DFT results

Task: estimate the r²SCAN result for C-site N in In2Ti4CO (P-3m1) (1 in 4).
Answer: DOS near EF (about ±0.4 eV) 0.548 states/eV per atom

Task: estimate the PBEsol result for the neutral Se vacancy (site 2 of 2) in Sn6As2Se3S (P-1) (36-atom cell).
Answer: DOS near EF (about ±0.4 eV) 0.347 states/eV per atom